Computed values

Formula & Space group & Case & Theory & Result \\
\hline
(111)-oriented κ-AlFe$_{3}$C surface & Pm-3m & - & DFT-PBEsol & surface energy σ 2.78 J/m^2 \\
silver phosphide (AgP$_{2}$) & P2$_{1}$/c & (100) face & DFT-r2SCAN & surface energy σ 0.38 J/m^2 \\
La2MgSiO6 & R-3 & (11-20) surface & DFT-r2SCAN & surface energy σ 1.29 J/m^2 \\
Hf3TaFe8 & P3m1 & double counting: fixed, kelvin: 600 & r²SCAN+DMFT at 600 K with a fixed double counting & DMFT magnetic-ion character of the band-edge states (lesser of the two edge values, 0 if there is no gap or a broad band defines it) 0.00 % \\